First-principles data

tetragonal InAl4P5 (I-4), (100) surface, t_film = 8.8 Å by r2SCAN meta-GGA => ionisation energy 5.80 eV
PbMn2Br6 (C2/m), sheet, 1 layer by HISS => ionisation energy 7.77 eV
monoclinic LiPoO2Br (P21/m), (001) surface, t_film = 7.2 Å by SG4 => ionisation energy 5.68 eV
Li2PbO3 (lithium metaplumbate), (010) film, thickness of about 14 Å, with substitution of the outermost Pb by Cr by r2SCAN meta-GGA => ionisation energy 6.61 eV
tetragonal SrBe2PAs (I4mm), (100) surface, t_film = 3.7 Å by r2SCAN meta-GGA (remark: doubtful: the cells may differ in a second way, such as a distortion that only some of them made, so their differences needn't come from the stated change) => ionisation energy 4.65 eV
orthorhombic Al2VO5 (Cmcm), (001) surface, t_film = 9.6 Å by HSE06 hybrid DFT => ionisation energy 7.38 eV
monoclinic BaAgBiSe3 (P21/m), (010) surface, t_film = 6.4 Å by SCAN+rVV10 => ionisation energy 4.76 eV
calcium metagermanate perovskite (Pnma), (100) surface, t_film = 8.0 Å by r²SCAN+rVV10 => ionisation energy 6.58 eV
Cd2HgS2Se (Cmc21), (100) surface, 12.6 Å film by r2SCAN meta-GGA => ionisation energy 5.99 eV
monoclinic FeBi2F8 (C2/m), (010) surface, t_film = 3.7 Å by r²SCAN+rVV10 => ionisation energy 4.49 eV
rhombohedral HfZr2S6 (R-3), sheet, 1 monolayer by r²SCAN+rVV10 => ionisation energy 6.75 eV
orthorhombic SrAu2SnSe4 (I222), (010) surface, t_film = 11.8 Å by DFT (PBEsol) => ionisation energy 5.11 eV
rhombohedral vanadium(III) oxide, (10-11) surface, t_film = 7.9 Å by HSE06 hybrid DFT (remark: doubtful) => ionisation energy 4.19 eV
trigonal KTlAu2Te2 (P-3m1), (11-20) surface, t_film = 9.3 Å by HSE06 hybrid DFT => ionisation energy 4.86 eV
monoclinic HfPt4S4Se6 (C2/m), sheet, 1 monolayer by HSE06+D3(BJ) => ionisation energy 6.21 eV
tetragonal CdSn3Se4 (P4/mmm), (110) surface, t_film = 8.8 Å by HSE06 hybrid DFT => ionisation energy 4.11 eV
monoclinic CuC4N2H4Cl2 (C2/m), sheet, 2 monolayers by rVV10 => ionisation energy 5.75 eV
CdZnO2 (Cmc21), (010) surface, 12.6 Å film by HSE12 => ionisation energy 6.34 eV
tetragonal Y2NBi (P4/nmm), (100) surface, t_film = 4.5 Å by HSEsol => ionisation energy 3.89 eV
hexagonal CsRbLa2O4 (P-6m2), (11-20) surface, t_film = 5.6 Å by r2SCAN meta-GGA => ionisation energy 2.54 eV
trigonal CsNaPH (P3m1), (11-20) surface, t_film = 20.3 Å by optB86b-vdW => ionisation energy 3.07 eV
tetragonal Al2PAs (I-42d), (110) surface, t_film = 3.9 Å by DFT (PBEsol) => ionisation energy 5.86 eV
ZnSnSbBi, (11-20) film, about 9 Å thick (on the ordered crystal's own axes), with P for the outermost Bi by DFT-LDA => ionisation energy 4.80 eV
monoclinic Cs2K2OsO4 (C2/m), (010) surface, t_film = 6.4 Å by AM05 => ionisation energy 0.67 eV